{"compound": "Mo3MnAl2C2 (molybdenum manganese aluminum carbide)", "space_group": "P3m1", "method": "RPA@PBEsol", "remark": "doubtful: it includes the strain energy of another functional's geometry", "enthalpy of formation [eV per atom]": -0.19}
{"compound": "C6H6IAs", "space_group": "P21/m", "method": "DFT-LDA", "remark": "doubtful: it includes the strain energy of another functional's geometry", "enthalpy of formation [eV per atom]": 0.08}